Simulation summary

Crystal & Space group & Theory & Energy of formation [eV/atom] \\
\hline
Cs$_2$IBr$_3$F$_2$ & #107 & DFT (r2SCAN) & -1.61 \\